Calculated properties

Compound; Case; Method; Remark; Initial-state O 1s core-level shift (CLS) from the mean O binding energy in the defect-free film [eV]; ΔEB(O 1s, initial state) with respect to the same site in the defect-free cell [eV]
amorphous InGaZnO₄; "O atom (bonded to 3 In and 1 Ga; 2.25 Å from the defect) at an O vacancy holding two H (charge +2; as one H on metal and a hydroxyl; the missing O was bonded to 2 Ga and 1 Zn; nearest metals Ga at 2.0 Å, Zn at 2.1 Å, Ga at 2.5 Å, Ga at 3.1 Å and In at 3.4 Å)"; r2SCAN meta-GGA; "not checked against measurements; a learned potential made the glass; without the cell's charged background, about 0.2 eV higher per unit of positive charge; with the core hole its sign may differ"; 0.28; 0.21